Computed values

Task: estimate the DFT (r2SCAN) result for C_i in alpha-aluminum trifluoride (space group R-3c, no. 167) (remark: the guest may have taken a host atom's site).
Answer: distance from the C atom to its nearest neighbour, F (charge +4) 1.32 Å